{"formula": "Ni7Zn3", "sg": "C2/m", "case": "ferromagnetic order", "xc": "HSE06", "remark": "doubtful: it includes the strain energy of another functional's geometry", "ΔE_f [eV atom⁻¹]": -0.14}